Compound & Space group & Functional & Result \\
\hline
Ru$_3$LaB$_2$ & P6/mmm & DFT (r2SCAN) & ρ 9.46 g/cm^3; cohesive energy 6.31 eV/atom; DOS(E$_F$) 0.616 per eV per atom \\
GaAlSb2 & I-42d & r2SCAN+rVV10 & ρ 4.90 g/cm^3; energy relative to competing phases 4 meV per atom; cohesive energy 3.31 eV/atom \\
InIrLu & Pnma & DFT (r2SCAN) & ρ 13.06 g/cm^3; energy relative to competing phases -21 meV per atom; cohesive energy 5.41 eV/atom; DOS(E$_F$) 0.40 per eV per atom \\
CsPaO3 & Pm-3m & r2SCAN+rVV10 & ρ 7.94 g/cm^3; energy relative to competing phases -138 meV per atom; cohesive energy 6.59 eV/atom \\